We ran rev-vdW-DF2 on an ordered monolayer of the thiol C12H23F3S (R-SH → RS* + H*, R = 12,12,12-trifluorododecyl, H* on a surface anion) on clean monoclinic ZrO<sub>2</sub>(-111) (2.25 molecules per nm², 1 per cell) (remark: this kind of calculation missed its lab check; such tilts were far too large) and found that its tilt angle of the tails relative to the surface normal is 66 degrees.

When a Rh-for-Si substitution in dinickel silicide (Pnma) (rich limits set by the pure elements or spontaneous vacancies, ignoring other compounds) is calculated with RPBE on r2SCAN geometries (remark: not checked against measurements), the dissolution energy of Rh from bulk Rh (Ni-rich) is 0.51 eV and the dissolution energy of Rh from bulk Rh (Si-rich) is 2.06 eV.

When the W–Y complex (W<sub>Hf</sub>–Y<sub>Zr</sub>) in HZO (Pc) (polar orthorhombic phase, Hf and Zr in alternate (001) planes, charge -1, spin 1, about C1 symmetry, nucleus: W with 7 O at 1.96 to 2.28 Å, part of the defect and with the most spin) is calculated with hybrid DFT (HSE06), the integrated spin magnetization in the atom's Voronoi volume is 1.513 electrons, the net s-electron spin within the atom's projector augmented-wave sphere is 0.072 electrons, the integrated p spin density inside the atomic PAW sphere is 0.005 electrons, the N<sub>d</sub>↑ − N<sub>d</sub>↓ in the atom's PAW sphere is 1.441 electrons and the f component of the site's PAW-sphere spin magnetisation is 0.001 electrons.

We ran binary-encounter-Bethe (BEB) theory on G0W0 levels//ωB97X-D3(BJ) on gaseous NiCl2(PH3) (name: dichloro(phosphine)nickel) (remark: not checked against measurements) and found that its peak electron-impact TICS is 14.3 Å² and its peak position of the electron-impact ionization cross section is 78 eV.

We ran r2SCAN (VASP) on substitutional Sc on the Al site at the (111) intrinsic stacking fault in aluminum nitride (F-43m) (charge 0) (remark: not checked against measurements) and found that its E<sub>seg</sub> at the site nearest the fault plane, negative for binding is -0.055 eV, its minimum segregation energy among sites near the fault, negative if attractive is -0.093 eV and its change in the fault energy per 1% of sites (of the Al sites, estimated for a dilute random solution) is -5.1 mJ/m².

We ran harmonic transition-state theory on RPBE//rev-vdW-DF2 on the reaction Cu(P(CH3)3)(Cp)* → Cu(cyclo[CCHCHCHCH])(P(CH3)3)* + H* on Al-terminated θ-CuAl2(001) precovered with 16.4 H per nm² (1.83 nm² cell) (remark: the surface itself rearranges; the layer rearranges into a higher form than its reference, and a lower one may exist; may include a further rebuilding of the surface; may be too fast, as any rise to the separated fragments isn't counted; the reactant is unbound in this method, so this means little) and found that its log10 of the forward rate coefficient in s⁻¹ at 200 °C is -0.7, its log10 of the forward rate coefficient in s⁻¹ at 300 °C is 1.9 and its log10 of the forward rate coefficient in s⁻¹ at 400 °C is 3.7.

We ran DFT (r2SCAN) on an O atom (bonded to 2 Ga and 1 Zn; 3.87 Å from the defect) at an O vacancy holding one H (charge -1; as H on metal; the missing O was bonded to 3 Ga; nearest metals Ga at 1.6 Å, Ga at 1.7 Å, Ga at 2.1 Å, Ga at 3.2 Å and Ga at 3.6 Å) in amorphous gallium-zinc oxide (5:1 Ga:Zn) (remark: not checked against measurements; a learned potential made the glass; metals trap two of the electrons; without the cell's charged background, about 0.2 eV higher per unit of positive charge; with the core hole its sign may differ) and found that its initial-state contribution to the O 1s binding energy shift from the average over O atoms in the defect-free film is -0.25 eV and its O 1s binding energy shift without final-state effects, relative to the same atom in the absence of the defect is 0.09 eV.

We ran DFT (r2SCAN) on an O atom (bonded to 1 In and 3 Zn; 2.89 Å from the defect) at interstitial H (charge -1; as H on metal; nearest metals Zn at 1.6 Å, In at 1.9 Å, Zn at 2.5 Å, Ga at 3.5 Å and Ga at 3.5 Å) in amorphous InGaZnO<sub>4</sub> (a-InGaZnO<sub>4</sub>) (remark: not checked against measurements; a learned potential made the glass; usually not the lowest form at this charge; without the cell's charged background, about 0.2 eV higher per unit of positive charge; with the core hole its sign may differ) and found that its initial-state contribution to the O 1s binding energy shift from the average over O atoms in the defect-free film is -0.17 eV and its O 1s binding energy shift without final-state effects, relative to the same atom in the absence of the defect is -0.10 eV.

We ran r2SCAN+rVV10 on polar orthorhombic (Pca21) Hf0.5Zr0.5O2 with Ce on 12.5% of the cation sites (clamped to the polar phase's (001) plane at +2% biaxial strain, in its own lowest orientation, one quasi-random Hf14Zr14Ce4O64 cell) (remark: not checked against measurements) and found that its shortest pseudocubic lattice parameter is 5.033 Å, its b<sub>pc</sub> (a<sub>pc</sub> ≤ b<sub>pc</sub> ≤ c<sub>pc</sub>) is 5.195 Å and its pseudocubic long-axis length is 5.394 Å.

When the 14 O atoms (those within 4 Å of the defect) at an O vacancy holding one H (charge +1; as H on metal; the missing O was bonded to 1 Ga and 3 Zn; nearest metals Ga at 1.8 Å, Zn at 2.1 Å, Zn at 2.6 Å, Zn at 2.8 Å and Ga at 3.2 Å) in amorphous gallium-zinc oxide (1:5 Ga:Zn) is calculated with DFT (r2SCAN) (remark: not checked against measurements; a learned potential made the glass; without the cell's charged background, about 0.2 eV higher per unit of positive charge), the mean O 1s binding energy shift in the initial-state approximation, relative to the same atoms without the defect is 0.16 eV.

When titanium dioxide (P4<sub>2</sub>/mnm) (rutile-type structure, in tension along [001], other stresses relaxed) is calculated with DFT (r2SCAN) (remark: past the first instability in r2SCAN), the length of the most stretched Ti–O bond at 1% tensile strain is 1.955 Å, the length of the most stretched Ti–O bond at 2.5% tensile strain is 1.967 Å, the length of the most stretched Ti–O bond at 5% tensile strain is 1.989 Å, the length of the most stretched Ti–O bond at 7.5% tensile strain is 2.012 Å, the length of the most stretched Ti–O bond at 10% tensile strain is 2.036 Å and the length of the most stretched Ti–O bond at 12.5% tensile strain is 2.061 Å.

We ran LDA on r2SCAN+rVV10 geometries on (0001)-oriented wurtzite Al<sub>0.67</sub>Sc<sub>0.33</sub>N between shorted (111)-oriented platinum electrodes (8 cation planes thick, ordered alloy with zigzag chains of the rarer cation, fcc Pt strained to fit the film, abrupt single-domain model, polarized from bottom to top, with one N vacancy in the layer of cation plane 4 from the bottom, one per 55 Å², neutral cell) (remark: not checked against measurements) and found that its E<sub>f</sub>(vacancy) (vs. N<sub>2</sub> at 0 K, uncorrected) is 4.09 eV.

When Cr migration by the vacancy mechanism in Ti3SiC2 (P63/mmc) (on Si's site, paired with a vacancy of Si) is calculated with RPBE on r2SCAN geometries (remark: not checked against measurements; activation energies built on it missed their lab check), the migration energy in the (001) plane is 0.75 eV and the energy of the highest solute–vacancy exchange transition state above the lowest-energy solute–vacancy pair is 0.70 eV.

We ran PBEsol on rescaled r2SCAN geometries on a free-standing 0.4 nm thick (001) film of Pt2Si (I4/mmm) (3 atomic layers, both faces Si-terminated, 300 K, current along [010]) (remark: not checked against measurements) and found that its G<sub>ball</sub>/W is 1.61 G₀/nm, its ballistic conductance per unit area is 0.315 ×10¹⁵ S/m², its (G<sub>bal</sub>/A)/(G<sub>bal</sub>/A)_bulk is 0.630 and its ratio of electrical conductivity to that of the bulk for a common constant relaxation time is 0.489.

When one H2O molecule in amorphous GeSe (at one cell's lowest site, centred 2.63 Å from the nearest atom of the undisturbed glass, closest contact H to Se 2.17 Å) is calculated with rev-vdW-DF2 on r2SCAN+rVV10 geometries (remark: not checked against measurements; a learned potential made the glass), the gas insertion energy E<sub>ins</sub> (w.r.t. the free gas, negative for binding) is -0.36 eV.

When the vapor-phase ligand metathesis of WH<sub>2</sub>F<sub>4</sub> with SiH<sub>4</sub> giving WH<sub>3</sub>F<sub>3</sub> and SiH<sub>3</sub>F is calculated with ωB97M-V//ωB97X-D3(BJ) (remark: not checked against measurements), the molar reaction enthalpy Δ<sub>r</sub>H at T = 298 K is -42.6 kJ mol⁻¹, the reaction free energy ΔG at 100 °C and 1 bar is -53.0 kJ mol⁻¹, the reaction free energy ΔG at 200 °C and 1 bar is -55.8 kJ mol⁻¹, the reaction free energy ΔG at 300 °C and 1 bar is -58.6 kJ mol⁻¹ and the reaction free energy ΔG at 400 °C and 1 bar is -61.4 kJ mol⁻¹.